Computed values

HSE06 predicts that SrPb₂Bi in P4/mmm has an electronic density of states near the Fermi level (within about 0.2 eV) of 0.511 states/eV per atom.

GGA-PBEsol predicts that B2 VRu (-1.5% (110) biaxial strain) has an electronic density of states near the Fermi level (within about 0.2 eV) of 1.547 states/eV per atom, a mean Fermi velocity ⟨vF⟩ of 3.084 10⁵ m/s, an E(ε) − E(0) of 7.103 meV/atom and an average in-plane stress (σxx + σyy)/2 (tensile > 0) of -6.086 GPa.

TM gives LaPd₂Ga in R3̄m an electronic density of states near the Fermi level (within about 0.2 eV) of 0.562 states/eV per atom and a mean Fermi velocity ⟨vF⟩ of 5.311 10⁵ m/s.

WC predicts that Zr2N in I41/amd (+4.5% biaxial strain in the (001) plane) has an electronic density of states near the Fermi level (within about 0.2 eV) of 0.580 states/eV per atom.